Relaxed structures from a DFT study of these cases:
- a Si vacancy with added 3 H near the interface of HfO2 on Si(001)
- a Si vacancy near the interface of HfO2 on Si(001)

They can include metastable forms and reference structures, such as a clean host or a free molecule. Learned potentials proposed many of the starting structures, and made any amorphous part.

A periodic cell (H7Hf39O90Si103, charge +1), relaxed in r2SCAN:
239
Lattice="10.8885 0 0 0 10.8885 0 -0.3885 -0.5417 31.6355" pbc="T T T"
O 1.337 9.343 0.16
O 1.198 4.136 0.277
Si 7.646 8.374 0.376
Si 0.166 10.471 0.397
Si 5.37 10.706 0.424
Si 2.414 3.061 0.529
Si 10.876 5.178 0.647
Si 7.46 3.172 0.722
Si 5.838 4.963 0.716
Si 2.403 8.21 0.672
Si 1.244 1.303 1.668
Si 9.334 9.467 1.685
Si 6.551 1.331 1.829
Si 9.312 4.015 1.92
Si 3.986 4.092 1.914
Si 6.705 6.784 1.887
Si 3.938 9.489 1.868
Si 1.153 6.737 1.955
Si 8.023 -0.029 3.096
Si 10.735 2.59 3.133
Si 2.559 0.004 3.162
Si 5.29 8.113 3.216
Si 10.638 8.142 3.183
Si 5.232 2.649 3.265
Si 2.599 5.43 3.253
Si 8.06 5.463 3.285
Si 9.362 1.29 4.526
Si 1.203 4.005 4.509
Si 1.163 9.51 4.503
Si 6.674 9.507 4.511
Si 3.889 1.305 4.603
Si 6.637 4.054 4.559
Si 3.921 6.791 4.607
Si 9.394 6.799 4.637
Si 5.299 -0.052 5.9
Si 10.701 -0.054 5.907
Si 2.54 2.683 5.926
Si 8.014 2.678 5.89
Si 5.278 5.405 5.938
Si 10.774 5.393 5.903
Si 2.525 8.153 5.899
Si 7.998 8.162 5.928
Si 9.385 4.049 7.235
Si 3.913 9.487 7.245
Si 1.18 1.311 7.25
Si 6.65 1.318 7.269
Si 3.907 4.042 7.293
Si 1.209 6.764 7.29
Si 6.644 6.788 7.268
Si 9.356 9.492 7.308
Si 2.541 -0.056 8.592
Si 5.273 2.665 8.638
Si 10.749 2.702 8.598
Si 8.04 5.428 8.584
Si 5.266 8.135 8.617
Si 7.994 -0.03 8.667
Si 2.568 5.41 8.672
Si 10.715 8.113 8.656
Si 6.658 4.09 9.92
Si 3.871 1.289 9.968
Si 9.412 1.356 9.956
Si 1.186 4.041 10.015
Si 3.934 6.786 10.007
Si 9.355 6.751 10.022
Si 1.204 9.488 9.986
Si 6.594 9.487 10.013
Si -0.139 -0.006 11.338
H 7.164 1.342 11.288
Si 8.062 2.789 11.283
Si 5.343 5.414 11.339
Si 5.185 -0.059 11.382
Si 2.541 2.629 11.374
Si 10.713 5.377 11.401
Si 2.559 8.129 11.361
Si 7.938 8.093 11.359
Si 6.316 1.624 12.647
Si 3.99 3.998 12.579
Si 9.296 9.543 12.585
Si 1.259 6.72 12.719
Si 1.185 1.31 12.806
Si 9.364 4.045 12.843
Si 6.626 6.734 12.811
Si 3.857 9.465 12.807
Si 7.861 0.157 13.786
Si 10.668 8.149 13.952
Si 2.737 5.316 14.112
Si 5.212 8.08 14.146
Si 2.496 -0.075 14.211
Si -0.128 2.705 14.198
Si 8 5.394 14.225
H 4.811 1.791 14.643
H 5.617 3.605 14.79
Si 6.655 9.62 15.144
Si 9.184 1.329 15.305
Si 9.461 6.787 15.412
Si 1.073 9.403 15.435
Si 1.318 4.083 15.521
Si 3.924 6.72 15.641
Si 3.877 1.191 15.651
Si 6.643 4.152 15.727
Si 8.084 8.359 16.44
Si 10.287 -0.282 16.56
Si 1.974 7.615 16.649
Si 0.327 5.866 16.716
Si 5.521 -0.056 16.796
Si 7.637 2.294 16.811
Si 2.924 2.98 16.91
Si 5.152 5.265 17.168
O 9.147 9.493 17.2
O 6.579 1.114 17.321
O 6.939 7.671 17.319
O 4.054 4.036 17.545
O 10.574 0.434 18.01
H 8.346 2.819 18.002
O 5.014 9.847 18.006
H 2.2 8.032 18.051
O -0.031 5.4 18.215
O 2.355 2.332 18.292
O 5.689 5.816 18.606
Hf 5.966 8.005 19.078
Hf 9.223 10.238 19.321
O 7.72 8.978 19.411
Hf 0.993 1.407 19.475
O 1.664 10.301 19.539
O 3.892 7.894 19.603
Hf 3.662 9.997 19.739
O 10.565 2.843 19.783
O 8.563 6.152 19.846
O 8.073 0.903 19.883
O 4.338 1.058 19.938
O 5.977 3.031 20.037
Hf 10.101 4.863 19.979
Hf 3.952 3.167 20.251
O 10.119 8.748 20.3
O 2.487 4.557 20.496
Hf 6.829 4.963 20.492
O 5.486 9.717 20.642
O 8.505 3.782 20.683
O 10.48 0.384 20.785
Hf 6.245 0.878 20.794
O 6.521 7.145 20.798
O 2.086 1.97 21.077
O 4.815 5.061 21.096
Hf 3.327 6.615 21.16
Hf 8.393 7.864 21.193
Hf 9.201 2.01 21.399
O 0.344 5.284 21.543
Hf 0.846 9.581 21.49
O 1.514 7.65 21.59
O 2.936 10.072 21.65
O 7.632 9.904 21.886
O 7.298 1.94 22.195
O 4.057 2.868 22.267
Hf 1.651 3.815 22.297
O 9.134 6.348 22.419
O 4.404 7.673 22.352
O 6.904 4.931 22.527
O -0.229 2.83 22.564
O 5.237 0.456 22.66
Hf 3.192 0.863 22.772
O 10.173 8.738 22.843
Hf 5.703 9.101 22.769
O 3.024 5.434 22.948
Hf 0.155 6.769 23.01
O 1.063 -0.242 23.274
Hf 5.012 4.533 23.255
O 7.429 7.977 23.268
O 9.221 0.782 23.399
O 2.033 2.266 23.691
Hf 8.621 9.769 23.733
Hf 7.84 6.018 24.035
Hf 0.203 1.486 24.103
Hf 6.78 1.494 24.111
O 0.855 5.046 24.067
O 5.985 3.254 24.438
O 1.628 7.737 24.355
O 6.686 10.361 24.441
O 3.293 -0.248 24.512
O 5.729 6.007 24.523
O 9.93 6.666 24.846
O 4.97 8.601 24.765
Hf 2.612 6.003 24.963
O 3.666 4.252 25.102
O 8.548 4.427 25.222
Hf 1.653 9.58 25.285
O 5.126 1.336 25.598
O 0.252 2.868 25.552
O 8.878 9.625 25.717
O 0.721 0.405 25.807
O 8.002 1.521 25.77
Hf 10.516 4.809 25.778
O 7.651 7.049 25.86
Hf 4.781 10.279 25.912
Hf 5.674 7.264 26.111
Hf 4.391 3.002 26.415
O 3.658 6.843 26.497
O 1.409 5.666 26.557
Hf 9.408 7.776 26.586
O 0.353 8.708 26.752
O 3.054 9.491 26.802
Hf 7.799 3.298 26.855
O 5.942 4.203 26.905
O 6.234 9.208 27.059
Hf 8.014 -0.124 27.319
O 2.513 2.703 27.347
Hf 0.484 1.833 27.373
O 9.776 3.388 27.367
O 9.894 5.997 27.52
O 4.495 0.332 27.949
O 9.822 0.504 27.878
O 7.092 1.709 28.018
Hf 2.332 6.678 28.129
O 6.12 6.743 28.121
O 8.895 8.906 28.227
O 1.437 0.228 28.561
O 3.678 5.301 28.688
Hf -0.066 9.728 28.696
O 4.737 2.962 28.769
O 7.828 4.331 28.751
Hf 3.127 9.937 28.822
Hf 5.862 4.9 28.885
Hf 10.092 4.631 29.027
O 1.648 8.471 29.018
O 0.537 2.984 29.102
O 6.941 -0.431 29.201
Hf 2.513 3.63 29.157
O 1.202 5.377 29.193
Hf 6.375 8.49 29.181
Hf 5.637 1.175 29.282
O 4.393 8.458 29.258
O 7.498 7.352 30.488
O 10.208 10.242 30.524
O 4.432 -0.026 30.658
O 2.788 2.423 30.735
O 5.36 4.866 30.803
H 7.293 2.296 30.881
O 9.769 5.116 30.925
H 2.668 6.991 31.154
O 6.1 9.016 31.585

A periodic cell (H7Hf39O90Si103, charge +1), relaxed in r2SCAN:
239
Lattice="10.8885 0 0 0 10.8885 0 -0.3885 -0.5417 31.6355" pbc="T T T"
O 1.348 9.337 0.15
O 1.209 4.13 0.265
Si 7.655 8.365 0.362
Si 0.175 10.463 0.388
Si 5.379 10.699 0.413
Si 2.423 3.054 0.517
Si -0.003 5.171 0.638
Si 7.47 3.165 0.707
Si 5.846 4.954 0.706
Si 2.413 8.203 0.659
Si 1.255 1.296 1.656
Si 9.344 9.456 1.674
Si 6.564 1.322 1.815
Si 9.323 4.005 1.907
Si 3.996 4.082 1.905
Si 1.164 6.73 1.942
Si 6.717 6.776 1.874
Si 3.949 9.481 1.855
Si 2.572 -0.004 3.148
Si 8.034 -0.037 3.082
Si 10.747 2.582 3.121
Si 2.608 5.424 3.243
Si 5.302 8.105 3.202
Si 10.65 8.132 3.172
Si 5.245 2.636 3.252
Si 8.072 5.452 3.271
Si 9.375 1.282 4.513
Si 1.213 3.997 4.498
Si 6.65 4.041 4.543
Si 1.176 9.503 4.488
Si 6.687 9.499 4.497
Si 3.902 1.294 4.593
Si 3.932 6.785 4.593
Si 9.407 6.786 4.624
Si 5.313 -0.062 5.888
Si 10.717 -0.062 5.891
Si 2.553 2.675 5.912
Si 8.027 2.667 5.877
Si 5.29 5.393 5.915
Si 10.783 5.381 5.896
Si 2.537 8.149 5.888
Si 8.012 8.153 5.909
Si 1.193 1.307 7.236
Si 9.394 4.036 7.232
Si 6.658 6.772 7.239
Si 3.925 9.482 7.238
Si 6.662 1.31 7.256
Si 3.921 4.036 7.276
Si 1.219 6.758 7.276
Si 9.372 9.483 7.286
Si 2.557 -0.049 8.583
Si 8.009 -0.045 8.643
Si 5.292 2.67 8.62
Si 10.752 2.674 8.592
Si 8.041 5.42 8.571
Si 5.282 8.109 8.589
Si 10.73 8.11 8.642
Si 2.578 5.399 8.657
Si 6.689 4.065 9.916
Si 3.9 1.298 9.953
Si 9.411 1.334 9.951
Si 1.184 4.041 9.998
Si 9.366 6.742 9.999
Si 3.937 6.78 9.994
Si 1.223 9.486 9.97
Si 6.613 9.458 9.968
Si 5.22 -0.087 11.313
Si -0.124 -0.02 11.321
Si 8.087 2.749 11.262
Si 5.374 5.41 11.332
Si 7.953 8.081 11.336
Si 2.539 2.613 11.369
Si 10.727 5.386 11.39
Si 2.58 8.139 11.354
Si 6.636 1.384 12.431
Si 3.789 4.203 12.501
Si 9.342 9.497 12.57
Si 1.248 6.751 12.695
Si 1.178 1.306 12.804
Si 9.364 4.051 12.785
Si 6.638 6.744 12.807
Si 3.881 9.484 12.781
H 5.786 2.323 13.229
Si 7.955 0.058 13.806
Si 10.678 8.136 13.95
Si 2.664 5.397 14.142
Si 5.214 8.088 14.131
Si 2.503 -0.075 14.197
Si -0.14 2.722 14.169
Si 8.018 5.391 14.201
H 4.738 1.861 14.689
H 5.577 3.675 14.739
Si 6.653 9.607 15.151
Si 9.199 1.337 15.297
Si 9.46 6.786 15.41
Si 1.072 9.409 15.423
Si 1.292 4.085 15.523
Si 3.922 6.754 15.646
Si 3.841 1.195 15.668
Si 6.624 4.169 15.684
Si 8.082 8.353 16.444
Si 10.289 -0.273 16.559
Si 0.32 5.873 16.722
Si 1.965 7.63 16.657
Si 5.508 -0.049 16.782
Si 7.612 2.303 16.764
Si 2.904 2.983 16.915
Si 5.148 5.27 17.153
O 9.149 9.498 17.194
O 6.57 1.121 17.298
O 6.952 7.648 17.33
O 4.05 4.04 17.516
H 8.318 2.851 17.949
O 10.577 0.435 18.012
O 5.013 9.849 17.995
H 2.181 8.051 18.058
O -0.033 5.409 18.222
O 2.343 2.374 18.317
O 5.678 5.81 18.597
Hf 5.963 8.006 19.072
Hf 9.217 10.241 19.317
O 7.716 8.981 19.404
Hf 0.987 1.412 19.478
O 1.662 10.307 19.535
O 3.889 7.896 19.596
Hf 3.659 9.999 19.732
O 10.555 2.845 19.781
O 8.556 6.153 19.842
O 8.067 0.907 19.876
O 4.328 1.061 19.926
O 5.966 3.03 20.032
Hf 10.094 4.865 19.981
Hf 3.939 3.17 20.244
O 10.115 8.75 20.295
O 2.48 4.562 20.496
Hf 6.822 4.964 20.485
O 5.484 9.723 20.633
O 8.496 3.783 20.678
O 10.474 0.386 20.783
Hf 6.237 0.89 20.784
O 6.515 7.147 20.79
O 2.079 1.972 21.079
O 4.81 5.063 21.089
Hf 3.324 6.618 21.154
Hf 8.389 7.866 21.188
Hf 9.195 2.012 21.395
O 0.34 5.285 21.543
Hf 0.843 9.583 21.484
O 1.51 7.652 21.583
O 2.934 10.074 21.644
O 7.634 9.901 21.878
O 7.292 1.943 22.189
O 4.049 2.872 22.261
Hf 1.648 3.818 22.297
O 4.401 7.678 22.345
O 9.131 6.35 22.413
O 6.9 4.933 22.52
O -0.234 2.833 22.561
O 5.232 0.46 22.651
Hf 3.188 0.865 22.768
O 10.172 8.74 22.839
Hf 5.701 9.106 22.761
O 3.022 5.439 22.944
Hf 0.153 6.772 23.005
Hf 5.008 4.535 23.248
O 1.061 -0.239 23.268
O 7.425 7.977 23.261
O 9.216 0.784 23.394
O 2.029 2.267 23.689
Hf 8.619 9.77 23.726
Hf 7.838 6.019 24.028
Hf 0.199 1.487 24.098
Hf 6.778 1.494 24.106
O 0.854 5.048 24.063
O 1.626 7.74 24.349
O 5.977 3.253 24.431
O 6.683 10.362 24.43
O 3.291 -0.245 24.507
O 5.727 6.008 24.517
O 9.928 6.667 24.841
O 4.968 8.603 24.758
Hf 2.611 6.006 24.958
O 3.663 4.255 25.096
O 8.546 4.427 25.216
Hf 1.651 9.582 25.279
O 0.25 2.869 25.547
O 5.128 1.335 25.595
O 8.874 9.626 25.711
O 0.717 0.405 25.801
O 8 1.522 25.765
Hf 10.514 4.811 25.773
O 7.65 7.05 25.853
Hf 4.779 10.279 25.906
Hf 5.673 7.266 26.103
Hf 4.393 3.004 26.405
O 3.658 6.844 26.492
O 1.408 5.668 26.552
Hf 9.406 7.777 26.58
O 0.351 8.71 26.745
O 3.052 9.492 26.796
Hf 7.801 3.298 26.85
O 5.944 4.205 26.896
O 6.234 9.209 27.052
Hf 8.014 -0.123 27.314
O 2.513 2.704 27.339
Hf 0.484 1.834 27.367
O 9.777 3.389 27.363
O 9.893 5.998 27.514
O 4.494 0.331 27.944
O 9.822 0.506 27.872
O 7.093 1.709 28.014
Hf 2.333 6.678 28.124
O 6.12 6.743 28.112
O 8.893 8.907 28.22
O 1.437 0.228 28.554
O 7.829 4.331 28.745
O 3.679 5.301 28.681
Hf -0.065 9.728 28.687
O 4.737 2.962 28.757
Hf 3.127 9.936 28.817
Hf 5.863 4.901 28.877
Hf 10.094 4.632 29.021
O 1.648 8.471 29.011
O 0.539 2.984 29.095
Hf 2.515 3.629 29.149
O 6.94 -0.43 29.194
O 1.203 5.377 29.187
O 4.394 8.456 29.25
Hf 6.377 8.489 29.173
Hf 5.636 1.176 29.276
O 7.503 7.344 30.473
O 10.213 10.236 30.517
O 4.436 -0.031 30.651
O 2.796 2.417 30.723
O 5.361 4.86 30.795
H 7.301 2.29 30.866
O 9.774 5.112 30.92
H 2.677 6.984 31.141
O 6.108 9.008 31.571

A periodic cell (H7Hf39O90Si103, net moment 1 μB), relaxed in r2SCAN:
239
Lattice="10.8885 0 0 0 10.8885 0 -0.3885 -0.5417 31.6355" pbc="T T T"
O 1.345 9.353 0.149
O 1.205 4.146 0.261
Si 7.649 8.376 0.37
Si 0.171 10.477 0.393
Si 5.371 10.707 0.421
Si 2.417 3.068 0.527
Si -0.007 5.185 0.643
Si 7.463 3.177 0.714
Si 5.84 4.969 0.712
Si 2.407 8.218 0.669
Si 1.249 1.31 1.665
Si 9.339 9.47 1.679
Si 6.556 1.334 1.821
Si 9.318 4.019 1.913
Si 3.988 4.1 1.911
Si 6.71 6.789 1.883
Si 3.942 9.495 1.867
Si 1.157 6.745 1.951
Si 8.03 -0.023 3.091
Si 10.742 2.598 3.131
Si 2.566 0.012 3.16
Si 5.298 8.12 3.214
Si 10.644 8.148 3.182
Si 5.238 2.655 3.258
Si 2.603 5.441 3.253
Si 8.067 5.466 3.28
Si 9.371 1.296 4.524
Si 1.209 4.014 4.511
Si 1.171 9.518 4.501
Si 6.683 9.513 4.508
Si 3.898 1.315 4.601
Si 6.643 4.057 4.554
Si 3.927 6.801 4.607
Si 9.401 6.8 4.634
Si 5.31 -0.04 5.895
Si 10.716 -0.043 5.906
Si 2.552 2.694 5.925
Si 8.02 2.683 5.885
Si 5.285 5.41 5.931
Si 10.776 5.398 5.908
Si 2.533 8.166 5.902
Si 8.007 8.165 5.922
Si 9.385 4.047 7.24
Si 3.927 9.507 7.245
Si 1.194 1.327 7.254
Si 6.659 1.326 7.271
Si 3.917 4.053 7.296
Si 1.218 6.771 7.29
Si 6.652 6.79 7.261
Si 9.368 9.497 7.298
Si 2.569 -0.023 8.6
Si 5.292 2.683 8.639
Si 10.748 2.701 8.601
Si 8.03 5.423 8.586
Si 5.273 8.14 8.601
Si 10.726 8.126 8.649
Si 8.009 -0.03 8.657
Si 2.572 5.42 8.671
Si 3.899 1.325 9.991
Si 9.416 1.348 9.962
Si 1.187 4.041 10.013
Si 6.677 4.08 9.95
Si 9.364 6.747 10.003
Si 3.952 6.799 9.999
Si 1.231 9.502 9.971
Si 6.611 9.48 9.993
Si 5.231 -0.053 11.35
Si -0.109 -0.008 11.324
Si 8.087 2.753 11.275
Si 5.325 5.429 11.326
Si 7.955 8.081 11.34
Si 2.545 2.674 11.376
Si 10.729 5.407 11.392
Si 2.579 8.155 11.352
Si 6.726 1.336 12.492
Si 3.883 4.139 12.636
Si 9.387 9.465 12.561
Si 1.241 6.78 12.708
Si 1.207 1.323 12.794
Si 9.377 4.049 12.785
Si 6.628 6.73 12.792
Si 3.892 9.486 12.788
H 6.067 2.181 13.508
H 4.723 3.375 13.579
Si 8.032 -0.013 13.792
Si 10.694 8.135 13.945
Si 2.625 5.444 14.088
Si 5.223 8.077 14.135
Si 2.53 -0.054 14.2
Si -0.121 2.719 14.17
Si 7.994 5.362 14.189
H 4.83 1.906 14.831
Si 6.676 9.59 15.148
Si 9.231 1.307 15.284
Si 9.465 6.765 15.393
Si 1.1 9.407 15.421
Si 1.318 4.095 15.512
Si 3.918 6.728 15.635
Si 3.871 1.187 15.713
Si 6.725 4.154 15.772
Si 8.103 8.333 16.435
Si 10.315 10.598 16.558
Si 0.326 5.863 16.713
Si 1.975 7.619 16.659
Si 5.534 -0.072 16.79
Si 7.663 2.255 16.779
Si 2.907 2.978 16.922
Si 5.144 5.242 17.135
O 9.169 9.48 17.199
O 6.605 1.085 17.32
O 6.984 7.63 17.34
O 4.048 4.027 17.565
O 10.584 0.424 18.019
H 8.396 2.728 17.98
O 5.041 9.821 18.011
H 2.161 8.054 18.062
O -0.038 5.412 18.222
O 2.334 2.386 18.335
O 5.678 5.799 18.585
Hf 5.967 7.992 19.046
Hf 9.215 10.231 19.309
O 7.709 8.979 19.414
Hf 0.981 1.402 19.472
O 1.665 10.302 19.546
O 3.892 7.89 19.601
Hf 3.666 9.991 19.728
O 10.555 2.84 19.791
O 8.066 0.895 19.889
O 4.319 1.059 19.92
O 8.555 6.154 19.852
O 5.956 3.023 20.037
Hf 10.093 4.863 19.97
Hf 3.923 3.17 20.213
O 10.108 8.748 20.302
O 2.47 4.565 20.495
Hf 6.814 4.965 20.469
O 8.487 3.779 20.661
O 5.476 9.733 20.651
O 10.471 0.381 20.787
Hf 6.229 0.901 20.781
O 6.507 7.143 20.783
O 2.072 1.969 21.08
O 4.802 5.063 21.078
Hf 3.324 6.619 21.15
Hf 8.376 7.861 21.185
Hf 9.193 2.012 21.387
O 0.33 5.282 21.544
Hf 0.843 9.584 21.483
O 1.506 7.65 21.586
O 2.935 10.074 21.648
O 7.624 9.897 21.891
O 7.293 1.948 22.189
O 4.036 2.879 22.247
Hf 1.645 3.816 22.291
O 4.399 7.673 22.35
O 9.126 6.352 22.422
O 6.892 4.938 22.512
O -0.239 2.831 22.565
O 5.231 0.477 22.656
Hf 3.186 0.873 22.758
O 10.171 8.741 22.849
Hf 5.694 9.11 22.759
O 3.019 5.437 22.944
Hf 0.148 6.771 23.004
Hf 5.002 4.532 23.235
O 1.058 -0.241 23.271
O 7.413 7.972 23.265
O 9.209 0.781 23.402
O 2.027 2.267 23.69
Hf 8.614 9.765 23.726
Hf 7.828 6.016 24.026
Hf 0.196 1.487 24.096
Hf 6.776 1.494 24.101
O 0.85 5.049 24.064
O 5.971 3.251 24.419
O 1.626 7.739 24.351
O 6.671 10.362 24.436
O 3.291 -0.241 24.505
O 5.719 6.002 24.519
O 9.926 6.666 24.845
O 4.96 8.601 24.763
Hf 2.608 6.004 24.956
O 3.657 4.252 25.098
O 8.542 4.426 25.218
Hf 1.65 9.585 25.275
O 0.245 2.869 25.547
O 5.127 1.339 25.602
O 8.861 9.624 25.714
O 0.717 0.408 25.803
O 7.993 1.522 25.77
Hf 10.511 4.813 25.774
O 7.646 7.047 25.854
Hf 4.777 10.281 25.905
Hf 5.669 7.265 26.102
Hf 4.386 3.004 26.409
O 3.655 6.842 26.494
O 1.405 5.669 26.553
Hf 9.402 7.779 26.58
O 0.345 8.714 26.74
O 3.049 9.495 26.795
Hf 7.797 3.296 26.853
O 5.941 4.201 26.897
O 6.228 9.209 27.056
Hf 8.007 -0.125 27.317
O 2.508 2.703 27.344
Hf 0.479 1.835 27.367
O 9.773 3.39 27.364
O 9.89 6 27.517
O 4.492 0.331 27.948
O 9.817 0.506 27.872
O 7.092 1.71 28.022
Hf 2.332 6.679 28.125
O 6.115 6.743 28.116
O 8.893 8.907 28.223
O 1.433 0.23 28.555
O 7.826 4.333 28.747
O 3.675 5.299 28.682
Hf -0.07 9.73 28.691
O 4.734 2.962 28.763
Hf 3.122 9.939 28.818
Hf 5.858 4.9 28.88
Hf 10.091 4.634 29.025
O 1.64 8.472 29.007
O 0.533 2.984 29.097
O 6.935 -0.432 29.196
Hf 2.509 3.629 29.155
O 1.2 5.378 29.187
O 4.381 8.451 29.248
Hf 6.366 8.489 29.181
Hf 5.633 1.176 29.283
O 7.497 7.354 30.479
O 10.211 10.246 30.518
O 4.429 -0.03 30.65
O 2.789 2.423 30.73
O 5.362 4.871 30.796
H 7.287 2.303 30.87
O 9.773 5.123 30.919
H 2.671 7 31.149
O 6.098 9.014 31.57

A periodic cell (H7Hf39O90Si103, charge +1), relaxed in HSE06:
239
Lattice="10.8885 0 0 0 10.8885 0 -0.3885 -0.5417 31.6355" pbc="T T T"
O 1.351 9.35 0.185
O 1.2 4.129 0.308
Si 7.652 8.384 0.39
Si 0.178 10.474 0.406
Si 5.386 10.715 0.442
Si 2.419 3.063 0.548
Si 5.849 4.96 0.734
Si -0.005 5.178 0.659
Si 2.411 8.218 0.697
Si 7.468 3.176 0.757
Si 1.251 1.305 1.682
Si 9.345 9.47 1.695
Si 6.562 1.331 1.854
Si 9.322 4.021 1.937
Si 3.994 4.091 1.929
Si 6.712 6.789 1.895
Si 3.949 9.499 1.882
Si 1.159 6.738 1.966
Si 8.036 -0.028 3.107
Si 10.744 2.592 3.143
Si 2.568 0.008 3.172
Si 5.298 8.116 3.223
Si 10.644 8.141 3.191
Si 5.238 2.646 3.277
Si 2.606 5.433 3.262
Si 8.066 5.467 3.292
Si 9.373 1.292 4.533
Si 1.212 4.005 4.515
Si 1.172 9.51 4.504
Si 6.686 9.506 4.514
Si 3.896 1.304 4.615
Si 6.646 4.052 4.559
Si 3.928 6.795 4.609
Si 9.402 6.797 4.644
Si 5.309 -0.056 5.901
Si 10.713 -0.055 5.904
Si 2.547 2.685 5.927
Si 8.022 2.677 5.889
Si 5.284 5.401 5.927
Si 10.779 5.388 5.907
Si 2.531 8.155 5.9
Si 8.007 8.161 5.925
Si 1.189 1.312 7.246
Si 9.392 4.042 7.24
Si 6.653 6.777 7.249
Si 3.921 9.486 7.247
Si 6.658 1.317 7.263
Si 3.917 4.044 7.285
Si 1.215 6.764 7.286
Si 9.367 9.491 7.297
Si 2.552 -0.046 8.586
Si 8.003 -0.038 8.648
Si 5.287 2.675 8.621
Si 10.746 2.678 8.596
Si 8.037 5.425 8.574
Si 5.277 8.113 8.594
Si 10.723 8.115 8.645
Si 2.572 5.404 8.66
Si 6.687 4.064 9.914
Si 3.899 1.298 9.951
Si 9.406 1.337 9.954
Si 1.179 4.046 9.999
Si 9.361 6.745 10
Si 3.93 6.783 9.997
Si 1.218 9.49 9.97
Si 6.608 9.462 9.968
Si 5.214 -0.086 11.309
Si -0.13 -0.019 11.316
Si 8.081 2.751 11.26
Si 5.382 5.42 11.322
Si 2.572 8.144 11.349
Si 7.948 8.084 11.328
Si 2.527 2.602 11.357
Si 10.718 5.389 11.385
Si 6.632 1.383 12.425
Si 3.746 4.243 12.453
Si 9.336 9.497 12.563
Si 1.237 6.757 12.685
Si 1.167 1.304 12.8
Si 9.356 4.055 12.778
Si 6.636 6.753 12.802
Si 3.872 9.487 12.774
H 5.784 2.318 13.228
Si 7.949 0.055 13.792
Si 10.668 8.137 13.937
Si 2.645 5.407 14.129
Si 5.207 8.092 14.118
Si 2.491 -0.077 14.189
Si -0.15 2.723 14.156
Si 8.014 5.399 14.19
H 4.716 1.867 14.659
H 5.563 3.693 14.699
Si 6.648 9.606 15.143
Si 9.194 1.332 15.282
Si 9.455 6.791 15.401
Si 1.06 9.405 15.41
Si 1.282 4.083 15.507
Si 3.833 1.196 15.648
Si 3.916 6.753 15.624
Si 6.608 4.175 15.655
Si 8.077 8.358 16.434
Si 10.281 -0.276 16.553
Si 1.957 7.622 16.631
Si 7.597 2.306 16.725
Si 0.312 5.869 16.705
Si 5.497 -0.045 16.765
Si 2.895 2.981 16.894
Si 5.137 5.271 17.131
O 9.141 9.5 17.186
O 6.557 1.131 17.26
O 6.948 7.665 17.325
O 4.039 4.042 17.473
H 8.297 2.856 17.911
O 10.575 0.425 18.005
H 2.19 8.039 18.03
O 5.004 9.869 17.989
O -0.048 5.407 18.201
O 2.332 2.368 18.289
O 5.663 5.812 18.572
Hf 5.963 8.008 19.067
Hf 9.217 10.239 19.315
O 7.72 8.975 19.412
Hf 0.991 1.412 19.47
O 1.667 10.315 19.536
O 3.889 7.908 19.595
Hf 3.665 10.008 19.739
O 10.557 2.842 19.781
O 8.067 0.899 19.887
O 4.331 1.068 19.948
O 8.563 6.146 19.859
Hf 10.099 4.86 19.972
O 5.966 3.03 20.058
Hf 3.943 3.175 20.271
O 10.109 8.758 20.305
O 2.487 4.572 20.508
Hf 6.827 4.962 20.5
O 5.487 9.729 20.634
O 8.503 3.781 20.676
O 10.479 0.389 20.772
Hf 6.239 0.889 20.8
O 6.518 7.134 20.773
O 2.084 1.988 21.069
O 4.813 5.065 21.098
Hf 3.328 6.625 21.16
Hf 8.383 7.862 21.188
Hf 9.2 2.01 21.393
O 0.334 5.285 21.543
Hf 0.841 9.586 21.485
O 1.509 7.655 21.588
O 2.928 10.081 21.643
O 7.624 9.896 21.892
O 7.304 1.932 22.205
O 4.041 2.881 22.277
Hf 1.645 3.825 22.302
O 4.408 7.683 22.344
O 9.131 6.361 22.427
O 6.901 4.933 22.531
O -0.231 2.829 22.561
O 5.229 0.463 22.659
Hf 3.18 0.866 22.77
O 10.178 8.745 22.846
Hf 5.701 9.111 22.773
O 3.025 5.451 22.949
Hf 0.151 6.776 23.008
O 1.072 -0.232 23.268
Hf 5.005 4.546 23.258
O 7.423 7.976 23.261
O 9.233 0.772 23.397
O 2.025 2.269 23.684
Hf 8.616 9.768 23.729
Hf 7.841 6.02 24.04
Hf 0.201 1.49 24.099
Hf 6.763 1.496 24.119
O 0.857 5.056 24.067
O 5.95 3.248 24.441
O 1.621 7.744 24.356
O 6.682 10.364 24.432
O 3.298 -0.248 24.51
O 5.74 6.006 24.53
O 9.929 6.661 24.849
O 4.978 8.599 24.77
Hf 2.606 6.014 24.962
O 3.664 4.27 25.098
O 8.549 4.427 25.234
Hf 1.654 9.589 25.281
O 5.128 1.33 25.615
O 0.249 2.868 25.552
O 8.869 9.62 25.715
O 0.727 0.412 25.799
O 7.989 1.522 25.772
Hf 10.517 4.81 25.781
O 7.656 7.052 25.86
Hf 4.782 10.274 25.914
Hf 5.681 7.262 26.118
Hf 4.399 3.014 26.398
O 3.66 6.843 26.498
O 1.412 5.672 26.557
Hf 9.415 7.778 26.583
O 0.349 8.724 26.745
O 3.055 9.496 26.796
Hf 7.813 3.293 26.872
O 5.953 4.188 26.917
O 6.23 9.196 27.062
Hf 8.028 -0.128 27.324
O 2.527 2.703 27.346
Hf 0.497 1.834 27.369
O 9.791 3.395 27.372
O 9.904 5.998 27.522
O 9.836 0.503 27.874
O 4.509 0.312 27.958
O 7.119 1.7 28.036
Hf 2.343 6.665 28.13
O 6.119 6.734 28.13
O 8.911 8.911 28.222
O 1.446 0.222 28.558
O 3.689 5.287 28.689
Hf -0.058 9.729 28.694
O 4.747 2.948 28.776
O 7.837 4.327 28.754
Hf 3.13 9.93 28.812
Hf 5.865 4.886 28.896
Hf 10.109 4.631 29.031
O 1.655 8.462 29.002
O 0.552 2.982 29.094
O 6.95 -0.443 29.194
Hf 2.526 3.618 29.162
O 1.219 5.365 29.195
Hf 6.373 8.485 29.185
Hf 5.651 1.162 29.282
O 4.396 8.461 29.27
O 7.495 7.366 30.503
O 10.233 10.237 30.531
O 4.464 -0.013 30.677
O 2.784 2.43 30.753
O 5.377 4.841 30.816
H 7.304 2.297 30.92
O 9.79 5.106 30.93
H 2.674 7.002 31.179
O 6.111 9.025 31.611
